Simulation summary

Crystal & Space group & Case & Method & Remark & Result \\
\hline
Ta$_2$PtTe$_6$ & No. 12 & - & rVV10 & - & electronic density of states near the Fermi level (within about 0.4 eV) 0.300 states/eV per atom; isotropic shear modulus μ (Hill approximation) 12.38 GPa; VRH-averaged elastic modulus E 33.07 GPa; highest Gamma-point phonon wavenumber of the calculated cell 190.2 1/cm; Voigt-Reuss-Hill Poisson ratio ν$_{VRH}$ 0.336 \\
Pa3As4 & I-43d & - & rMS-RPBEl & - & electronic density of states near the Fermi level (within about 0.4 eV) 1.557 states/eV per atom \\
Bi$_2$AuAs & No. 160 & - & HISS & - & electronic density of states near the Fermi level (within about 0.4 eV) 0.359 states/eV per atom \\
GaAl$_{11}$Cu$_6$Ir$_6$ & No. 1 & near configuration & r²SCAN & - & electronic density of states near the Fermi level (within about 0.4 eV) 0.087 states/eV per atom \\
TaMoSiC3 & P3m1 & B substituting for C (next to 3 Mo and 1 Ta), 1 in 12 & TM & doubtful: the average over energy may be far from the value at the Fermi level itself, and can even change the other way & electronic density of states near the Fermi level (within about 0.4 eV) 0.438 states/eV per atom \\
YCu6Ga6 & C2/m & Si substituting for Ga (site 3 of 3), 1 in 12 & HSE06 & - & electronic density of states near the Fermi level (within about 0.4 eV) 0.205 states/eV per atom \\
V8Zn & I4/mmm & neutral B interstitial, 27-atom cell & SOGGA11 & - & electronic density of states near the Fermi level (within about 0.4 eV) 1.202 states/eV per atom \\
6R-TaSe$_2$ & No. 160 & palladium substitutional on tantalum (site 2 of 2), 1/8 substitution & rVV10 & - & electronic density of states near the Fermi level (within about 0.4 eV) 0.394 states/eV per atom \\